Simulation summary

* trigonal Mg₂Ni₂Ta₂O₉ (space group P3̄c1), 300 K: r2SCAN+U cubic forces at classical thermal displacements percent of harmonic 16, four phonon percent of heat carrying phonons scattering 5, tunnelling percent of conductivity 5
* monoclinic Fe₂Se₃S (space group Pm), 300 K: r2SCAN cubic forces at classical thermal displacements percent of harmonic 11, four phonon percent of heat carrying phonons scattering 3, tunnelling percent of conductivity 0.00
* BaGeSi3O9 (space group P-6c2), at 600 K: r2SCAN cubic forces at classical thermal displacements percent of harmonic 18, four phonon percent of heat carrying phonons scattering 13, tunnelling percent of conductivity 29
* Zn3FeCr8S16 (space group R3m), at 600 K: r2SCAN cubic forces at classical thermal displacements percent of harmonic 24, four phonon percent of heat carrying phonons scattering 16, tunnelling percent of conductivity 7
* RhPS4 (space group P-1), at 600 K: r2SCAN+rVV10 cubic forces at classical thermal displacements percent of harmonic 22, four phonon percent of heat carrying phonons scattering 13, tunnelling percent of conductivity 5
* Na2CoCl4 (space group Pnma), at 300 K: r2SCAN+U cubic forces at classical thermal displacements percent of harmonic 28, four phonon percent of heat carrying phonons scattering 16, tunnelling percent of conductivity 25
* alpha-FeSO4 (space group Cmcm), at 600 K: r2SCAN+U cubic forces at classical thermal displacements percent of harmonic 18, four phonon percent of heat carrying phonons scattering 19, tunnelling percent of conductivity 16
* orthorhombic Rb₂MnSe₂ (space group Ibam), 300 K: r2SCAN+rVV10 cubic forces at classical thermal displacements percent of harmonic 26, four phonon percent of heat carrying phonons scattering 13, tunnelling percent of conductivity 11